Calculated properties

formula & symmetry & theory & result \\
\hline
CaScCu2Ge2 & P-3m1 & vdW-DF3-opt2 & density of states within about 0.2 eV of the Fermi level 0.415 states/eV per atom \\
Hf$_{2}$V$_{2}$CN$_{3}$ & Pmm2 & LAK & density of states within about 0.2 eV of the Fermi level 0.328 states/eV per atom; spin polarisation near the Fermi level 44.79 %; largest spin moment on one atom 1.887 μB \\
Pt$_{3}$SSe$_{3}$Te$_{2}$ & P3m1 & HSE12s+SOC & density of states within about 0.2 eV of the Fermi level 0.160 states/eV per atom \\
Ag$_{2}$Zn$_{3}$Al & R$\bar{3}$m & vdW-DF-cx & density of states within about 0.2 eV of the Fermi level 0.268 states/eV per atom \\